DFT results

Crystal  Space group  Theory  Remark  Highest zone-center phonon [cm⁻¹]
InGa2AlAs4  I-42m  BEEF-vdW  without LO-TO splitting  347